## β-Si3N4(10-10) (bare starting surface) after loss of 1.5 N/nm² and uptake of 3 F per N lost, 1.32 nm² cell
r2SCAN+rVV10 results
remark: a rebuilt layer, which a real surface needn't reach
valence-band maximum (VBM) of the upper half-slab on the absolute vacuum scale: -6.55 eV
lowest unoccupied eigenvalue of the upper half of the slab, aligned to the vacuum level: -3.04 eV

## GaN(0001) after 7.6 HF per nm² adsorb on a surface having three Ga–OH and one Ga–H2O per four top-layer Ga atoms, 1.05 nm² cell
r2SCAN+rVV10 results
remark: a rebuilt layer, which a real surface needn't reach; the polar slab has an unscreened field; the starting surface has a lower form
valence-band maximum (VBM) of the upper half-slab on the absolute vacuum scale: -7.43 eV
lowest unoccupied eigenvalue of the upper half of the slab, aligned to the vacuum level: -3.82 eV

## initially bare amorphous HfO2, after adsorbing 2.5 HCl per nm², 1.20 nm² cell
HSE06//r2SCAN+rVV10 results
remark: a rebuilt layer, which a real surface needn't reach; one patch of a glass that a learned potential made
valence-band maximum (VBM) of the upper half-slab on the absolute vacuum scale: -7.61 eV
lowest unoccupied eigenvalue of the upper half of the slab, aligned to the vacuum level: -2.29 eV

## La2O3 (0001) facet (hexagonal phase, hydroxylated with OH, rearranged) after an areal HCl uptake of 3.3 nm⁻², 1.20 nm² cell
r2SCAN+rVV10 results
remark: a rebuilt layer, which a real surface needn't reach
valence-band maximum (VBM) of the upper half-slab on the absolute vacuum scale: -6.97 eV
lowest unoccupied eigenvalue of the upper half of the slab, aligned to the vacuum level: -2.68 eV

## rearranged clean β-Ga2O3(010) + 5.1 adsorbed HCl per nm², 1.37 nm² cell
r2SCAN+rVV10 results
remark: a rebuilt layer, which a real surface needn't reach
valence-band maximum (VBM) of the upper half-slab on the absolute vacuum scale: -7.96 eV
lowest unoccupied eigenvalue of the upper half of the slab, aligned to the vacuum level: -4.03 eV

## initially clean bixbyite In2O3(111) after adsorption of 10.1 HCl/nm², 1.78 nm² cell
r2SCAN+rVV10 results
remark: a rebuilt layer, which a real surface needn't reach
valence-band maximum (VBM) of the upper half-slab on the absolute vacuum scale: -7.84 eV
lowest unoccupied eigenvalue of the upper half of the slab, aligned to the vacuum level: -5.61 eV

## hydroxylated rutile SnO2(110), with 4.7 terminal OH and 4.7 bridging OH per nm², after adsorbing 3.1 HF per nm², 1.29 nm² cell
r2SCAN+rVV10 results
remark: sensitive to the slab's thickness
valence-band maximum (VBM) of the upper half-slab on the absolute vacuum scale: -7.35 eV
lowest unoccupied eigenvalue of the upper half of the slab, aligned to the vacuum level: -5.10 eV

## rearranged, fluorinated (110) surface of rutile TiO2 with terminal and bridging fluorine, after adsorbing 1.7 molecules of HF per square nanometer, 1.15 nm² cell
HSE06//r2SCAN+rVV10 results
remark: a rebuilt layer, which a real surface needn't reach; sensitive to the slab's thickness
valence-band maximum (VBM) of the upper half-slab on the absolute vacuum scale: -9.54 eV
lowest unoccupied eigenvalue of the upper half of the slab, aligned to the vacuum level: -5.25 eV

## restructured amorphous Ta2O5 surface bearing OH groups following uptake of 4.7 HF per nm², 1.27 nm² cell
HSE06//r2SCAN+rVV10 results
remark: a rebuilt layer, which a real surface needn't reach; one patch of a glass that a learned potential made
valence-band maximum (VBM) of the upper half-slab on the absolute vacuum scale: -8.66 eV
lowest unoccupied eigenvalue of the upper half of the slab, aligned to the vacuum level: -3.73 eV

## a rearranged form of amorphous Al2O3 with OH, after adsorbing 5.4 HF per nm², 1.11 nm² cell
HSE06//r2SCAN+rVV10 results
remark: a rebuilt layer, which a real surface needn't reach; one patch of a glass that a learned potential made
valence-band maximum (VBM) of the upper half-slab on the absolute vacuum scale: -7.43 eV
lowest unoccupied eigenvalue of the upper half of the slab, aligned to the vacuum level: -1.79 eV

## initially bare bixbyite Y2O3(111), after adsorbing 4.6 HF per nm², 1.94 nm² cell
HSE06//r2SCAN+rVV10 results
remark: a rebuilt layer, which a real surface needn't reach
valence-band maximum (VBM) of the upper half-slab on the absolute vacuum scale: -5.75 eV
lowest unoccupied eigenvalue of the upper half of the slab, aligned to the vacuum level: -0.95 eV

## AlN(10-10), with one F on each top Al and one H on each top N, 0.93 nm² cell
r2SCAN+rVV10 results
valence-band maximum (VBM) of the upper half-slab on the absolute vacuum scale: -8.54 eV
lowest unoccupied eigenvalue of the upper half of the slab, aligned to the vacuum level: -3.28 eV

## OH-terminated MgO(111) (initial bridging hydroxyl density 13.1 nm⁻²) with 6.6 OH/nm² exchanged for Cl, 0.92 nm² cell
HSE06//r2SCAN+rVV10 results
valence-band maximum (VBM) of the upper half-slab on the absolute vacuum scale: -7.29 eV

## 4H-SiC(0001), with one H on each top Si atom, after replacing 3.1 H per nm² by F, 0.98 nm² cell
r2SCAN+rVV10 results
remark: on the hexagonally stacked one of this polytype's two terraces; this method missed its lab check on level shifts
valence-band maximum (VBM) of the upper half-slab on the absolute vacuum scale: -6.94 eV
lowest unoccupied eigenvalue of the upper half of the slab, aligned to the vacuum level: -3.90 eV

## pre-fluorinated wurtzite ZnO(10-10) (rearranged, F-bearing) that has lost 3.0 O/nm² and gained 2 F in place of each lost atom, 1.34 nm² cell
r2SCAN+rVV10 results
remark: a rebuilt layer, which a real surface needn't reach
valence-band maximum (VBM) of the upper half-slab on the absolute vacuum scale: -7.80 eV
lowest unoccupied eigenvalue of the upper half of the slab, aligned to the vacuum level: -5.82 eV

## F-exchanged Si(110):H (one H per top Si atom) with 7.2 H per nm² converted to F, 1.25 nm² cell
r2SCAN+rVV10 results
remark: this method missed its lab check on level shifts
valence-band maximum (VBM) of the upper half-slab on the absolute vacuum scale: -6.04 eV
lowest unoccupied eigenvalue of the upper half of the slab, aligned to the vacuum level: -4.86 eV